We ran r2SCAN on AlCaPd (Pnma) and found that its small-sphere absorption in water over the 400–700 nm range is 25 μm²/μm³ and its small-sphere absorption in water over the 700–1350 nm range is 5.2 μm²/μm³.

When In<sub>5</sub>Ir<sub>2</sub>Y<sub>4</sub> (P2/m) is calculated with r2SCAN, the small-sphere absorption in water over the 400–700 nm range is 21 μm²/μm³ and the small-sphere absorption in water over the 700–1350 nm range is 4.5 μm²/μm³.